Calculated properties

We ran RPBE on rescaled rev-vdW-DF2 geometries on Pd substituting for one Si atom at a depth of 0.4 Å in Si-terminated TaSi2(10-12) (remark: the same calculation in rev-vdW-DF2 missed its lab check on pure metals) and found that its substitution energy of Pd for Si relative to bulk Pd and bulk Si is 0.39 eV and its energy of segregation from the corresponding site 4.2 Å deep to this site (negative if favorable) is -0.80 eV. When one bromine atom introduced into the amorphous Ta2N structure (in one cell, at the most stable site, with nearby atoms Ta 2.61, Ta 2.63, Ta 2.71, Ta 2.75, Ta 2.76, N 2.89 Å away) is calculated with DFT-r2SCAN (remark: a most stable site has a host atom moved to another place, and a lower one may have been missed; a learned potential made the glass), the Br net atomic charge (Bader partitioning) is -0.78 e, the approximate partial volume of Br is 17.6 Å3 and the maximum host-atom displacement (N atom) is 4.24 angstrom. We ran ωB97M-V/SMD//B3LYP-D4 with 12 explicit outer waters and a learned potential's vibrations on the aqueous conversion of [Sc(H2PO4)2(H2O)4]⁺ (octahedral, singlet, ligand bound by 2 phosphoryl O, protonated at phosphoryl O ×4) to [Sc(H2PO4)2(H2O)5]⁺ (capped trigonal prismatic, singlet, ligand bound by 2 phosphoryl O, protonated at phosphoryl O ×4) (balanced by liquid water; ligand, in any protonation state: phosphate) (remark: not checked against measurements; unsure by about 10 kJ/mol) and found that its standard Gibbs energy difference (products − reactants) at 25 °C is 10.0 kJ/mol. When inward hopping of B at the Si termination of ZrSi2(021) (axes c < a < b, 1.6 B atoms/nm², from its most stable site up to 2.58 Å deep to that 2.58 to 5.16 Å deep) is calculated with r2SCAN+rVV10 + harmonic transition-state theory on rescaled rev-vdW-DF2 geometries and vibrations (remark: not checked against measurements; metastable, as a structure with a displaced host atom lies lower; the saddle leads to a state with a displaced host atom), the decadic logarithm of the 200 °C rate coefficient in s⁻¹ is -1.8, the decadic logarithm of the 300 °C rate coefficient in s⁻¹ is 0.8 and the decadic logarithm of the 400 °C rate coefficient in s⁻¹ is 2.6. When the decomposition of chemisorbed or physisorbed CH3N(CH2)CH2CH2N to surface-bound CH2N(CH2)CH2CH2N and H on Co/Si-terminated CoSi2(110) is calculated with harmonic transition-state theory on rev-vdW-DF2 (remark: this method missed its lab check on barriers), the log10 of the rate constant of the forward reaction in s⁻¹ at 200 °C is 2.9, the log10 of the rate constant of the forward reaction in s⁻¹ at 300 °C is 4.6, the log10 of the rate constant of the forward reaction in s⁻¹ at 400 °C is 5.8 and the lg(k_rev/s⁻¹) at 300 °C, site-normalised, unit coverages is 6.6. We ran HSE06 ΔSCF on an N atom (bonded to 3 Si at 1.70 to 1.82 Å; 2.8 Å from the defect's centre; 1.6 Å into the amorphous Si3N4 from the interface) at an N dangling bond (backed by two Si) with Se in place of the N (charge +1; spin moment 1 μB; 4.2 Å into the amorphous Si3N4 from the interface) in a stack of SiO2 on the Si3N4 substrate (remark: atoms' shifts narrowly missed their lab check; one small model of the interface; the mean of any spin-split line) and found that its N 1s core-level shift with respect to the mean binding energy in the interior of a-Si3N4 without the defect is 0.45 eV. We ran optB86b-vdW on r2SCAN geometries on Pt diffusion via vacancies in ScAl intermetallic (space group Pm-3m) (on Sc's site, paired with a vacancy of Sc) (remark: not checked against measurements; may not be converged with the cell's size) and found that its impurity–vacancy binding energy (positive if attractive) is 0.11 eV. We ran DFT-r2SCAN on layered hexagonal (held flat) GaN with Be on 12.5% of the cation sites and Ti on 12.5% of the cation sites (stress-free, one quasi-random Ga36Be6Ti6N48 cell) (remark: not checked against measurements) and found that its energy relative to the wurtzite phase is 342.3 meV per formula unit. When the reaction of the SiGe model cluster Si(GeH3)3-GeH3 with OH⁻ and N(CH3)4⁺ in water that breaks the Si–Ge bond (3 further explicit waters, etchant at 1 mol/L, its parts already together, associative path) is calculated with ωB97M-V/SMD//B3LYP-D4 (remark: this method missed its lab check), the electronic energy of the pre-reaction complex with respect to the separated reactants is -32.0 kJ/mol, the electronic energy of the first transition state (Si-O bond formation) relative to the separated reactants is -23.0 kJ/mol, the ΔE_elec of the first intermediate (adduct) vs. separated reactants is -38.6 kJ/mol, the INT2 electronic energy relative to infinitely separated reactants (bond broken, new substituent on the central atom) is -39.1 kJ/mol, the electronic energy of the third saddle point (H transfer) relative to the separated-reactant limit is -20.5 kJ/mol and the ΔE_elec of the product complex vs. separated reactants is -100.4 kJ/mol. When the removal of one surface atom as PCl3(g) on initially bare InP(110), after adsorbing 8.2 HCl per nm² (1.47 nm² cell) is calculated with HSE06//r2SCAN+rVV10 (remark: not checked against measurements; a rebuilt layer, which a real surface needn't reach; an upper bound), the minimum removal energy over the sites sampled, any ligands coming from the surface is 4.13 eV. When the protolytic elimination of CH4 from SiHF2CH3 + HF to form SiHF3 in the gas phase is calculated with PW6B95-D3(BJ)//ωB97X-D3(BJ), the ΔH_r(T = 298 K) is -146.3 kJ/mol. We ran DFT-r2SCAN on interstitial N in zinc-blende GeSi (space group F-43m) (ordered model, charge +1) (remark: rough, as its electronic state depends on the k-points) and found that its minimum principal value of the onsite force-constant tensor Φ_ii of the nitrogen atom is 2.8 eV/Å², its intermediate principal value of the onsite force-constant tensor Φ_ii of the nitrogen atom is 22.3 eV/Å² and its on-site spring constant k_max of nitrogen in the direction of greatest stiffness is 31.3 eV/Å².